Calculated properties

In-doped SnO$_2$ glass (24 cation % In)
functional: r²SCAN with HSE06's shift
remark: a learned potential made the glass
calculated E$_g$ (Tauc): 2.07 eV
n(633 nm): 2.131

amorphous Fe64Ta20Si16
functional: r2SCAN
remark: a learned potential made the glass
material density: 9.737 g/cm³
⟨CN⟩: 12.5
mean bond length: 2.658 Å
energy of formation: -0.0416 eV/atom

hafnium aluminum silicon oxide glass (Al/(Hf+Al+Si) = 0.12, Si/(Hf+Al+Si) = 0.1)
functional: r2SCAN
remark: a learned potential made the glass
static relative permittivity: 16.7

Ge–Se–S glass (30 at.% Ge, 55 at.% Se and 15 at.% S)
functional: r2SCAN
remark: a learned potential made the glass
static relative permittivity: 7.24